hybrid DFT (HSE06) run on HgTe (mercury(II) telluride) (F-43m), (110)-oriented surface, d_slab = 11.8 Å finished: electron affinity = 4.5 eV; vs measured: HgTe (F-43m): electron affinity = 5.5 eV
rev-vdW-DF2 run on MgO2Pb (P4mm) (remark: doubtful) finished: hole mass (harmonic mean over directions) = 1.159 m_e
DFT (PBE) run on WO3 (tungstia) (P-42_1m), neutral W monovacancy (VW), in the oxygen-rich limit, using a cell of 32 atoms (remark: doubtful: it includes the strain energy of another functional's geometry) finished: formation energy = 3.7 eV
DFT (r2SCAN) run on B2FeNi(010) (Pmn2_1), d_slab = 20.8 Å (remark: doubtful) finished: density of states within about 0.2 eV of the Fermi level = 0.401 states/eV per atom
DFT (r2SCAN) run on Al4Cu7Ni5 (P-43m) finished: density of states within about 0.4 eV of the Fermi level = 0.412 states/eV per atom, energy of mixing from Cu3Al and Ni3Al in the Fm-3m structure = -40.53 meV/atom
MS2 run on In3P2As (Imm2), (010) surface, 6.4 Å film finished: electron affinity = 4.6 eV
DFT (r2SCAN) run on ordered W0.5Mo0.5N (Pmc2_1), Sb substitutional on Mo (SbMo), 1 in every 8 substituted (remark: doubtful) finished: substitution energy = 5.4 eV
DFT (PBE) run on PtSi2Ti (Pmc2_1) finished: lattice constant a = 3.071 Å, lattice constant b = 6.679 Å, lattice constant c = 5.982 Å, density = 8.097 g/cm³, mean distance to the nearest neighbour = 2.515 Å, shortest distance between two atoms = 2.459 Å
r2SCAN+D3(BJ) run on ZrO2 (zirconium(IV) oxide) (P-3m1), N substitutional on O (NO), 16.7% N substitution finished: net spin moment of the cell = 1 μB
MACE-MPA-0 (machine-learned potential) run on GeSiW(010) (Fmm2), d_slab = 7.0 Å finished: surface energy = 1.5 J/m²
DFT (PBEsol) run on Ca3CdO4(110) (P4/mmm), d_slab = 7.1 Å finished: mean distance to the nearest neighbour = 2.330 Å, distance between the film's outermost nuclei = 4.715 Å, shortest distance between two atoms = 2.312 Å
rVV10 run on PdTaNbSe6 (Cm) finished: lattice constant a = 12.68 Å, lattice constant b = 3.425 Å, lattice constant c = 10.65 Å, density = 6.846 g/cm³, mean distance to the nearest neighbour = 2.573 Å, β of the conventional cell = 116.4 °
DFT-LDA run on gahnite (zinc aluminate), Li substitutional on Zn (LiZn), 1 in every 4 substituted (remark: doubtful: the moment doesn't fit the electron count, so bands are partly filled on this k-mesh) finished: net spin moment of the cell = 0.533 μB, largest spin moment on one atom = 0.040 μB
r2SCAN+D3(BJ) run on ordered SnS0.25Se1.75 (Pm), neutral S on the Se site (SSe) (site 2 of 7), 24-atom supercell finished: mean outward shift of the defect site's first shell of neighbours = -0.022 Å, largest shift of a host atom = 0.027 Å
DFT (r2SCAN) run on Co6MoSi6(10-11) (P6/mmm), d_slab = 7.3 Å finished: density of states within about 0.2 eV of the Fermi level = 0.693 states/eV per atom
HSEsol run on ilmenite-type zinc metatitanate finished: computed smallest direct gap = 4.761 eV; vs measured: band gap = 3.1 eV
DFT (PBEsol) run on KSe2V(001) (C2/c), d_slab = 10.4 Å finished: work function = 3.9 eV
revPBE+D3(BJ) run on H2NaO2Rb (Pm), Cs substitutional on Rb (CsRb), 1 in every 6 substituted (remark: doubtful: it includes the strain energy of another functional's geometry) finished: substitution energy = 0.2 eV
DFT-LDA run on SrCu2Sb2 (P4/nmm), Cd substituting for Sb (5-fold site), 25% Cd finished: density of states within about 0.4 eV of the Fermi level = 0.418 states/eV per atom
DFT (PBEsol) run on CdGeSrTe4, (100)-cut slab, approximately 13 Å thick, indexed in the ordered unit cell, with Se on the outermost Te sites finished: electron affinity = 4.7 eV
WC run on GeSb2Te4 (GST-124), neutral Ge monovacancy (VGe) in a sheet, 28-atom supercell finished: largest spin moment on one atom = 0.002 μB
r2SCAN+rVV10 run on NiCu2Al4 (R3m), (11-20) surface, 6.9 Å film finished: work function = 4.3 eV
DFT-LDA run on GeMg2N4Si (Pc), neutral N monovacancy (VN) (site 4 of 4), 32-atom supercell finished: net spin moment of the cell = 0.999 μB, largest spin moment on one atom = 0.137 μB
DFT-LDA run on Al2C3Ti5 MAX phase, neutral O interstitial (O_i), 40-atom supercell finished: density of states within about 0.4 eV of the Fermi level = 0.340 states/eV per atom
DFT (PBEsol) run on AlInLuO6Sc (R3) finished: mean electronic relative permittivity = 4.384, long-wavelength refractive index (mean over directions) = 2.094, birefringence (extraordinary less ordinary index) = -0.068
LDA (VWN) run on MoTe2 (P21/m), In substituting for Mo (site 1 of 2), 25% In finished: density of states within about 0.4 eV of the Fermi level = 0.501 states/eV per atom
DFT (PBEsol) run on wurtzite GaSb (P63mc), (11-20) surface, 8.6 Å film finished: surface energy = 0.5 J/m²
PW91 run on BrClGe4P2, two-dimensional (2D) nanosheet (remark: doubtful) finished: ionization energy = 5.4 eV
HSE06@PBE run on CdSe (cadmium(II) selenide), (110)-cut slab, approx. thickness 13 Å, Te instead of the outermost Se finished: ionization energy = 5.7 eV
DFT (PBE) run on TaWN2 (P3m1), (11-20) surface, 7.7 Å film finished: work function = 3.7 eV
PET-OMat-S (machine-learned potential) run on CuAg5GaSn (Amm2) finished: volume = 18 Å³ per atom
DFT (r2SCAN) run on monoclinic tantalum trisulphide (P2_1/m), Se substitutional on S (SeS) (site 6 of 9), 1 in every 36 substituted (remark: doubtful: it includes the strain energy of another functional's geometry) finished: substitution energy = 0.5 eV